Computed values

compound  symmetry  case  method  electron work function [eV]
Fe5B6(131) surface  Cmmm  -  r2SCAN  4.98
B2 RuAl  Pm-3m  (110) surface  r2SCAN  4.77
PbNi6Y12(211) surface  Im-3  NSP calculation  PBEsol  3.12
BiCuSr(10-12) surface  P63/mmc  -  r2SCAN  3.43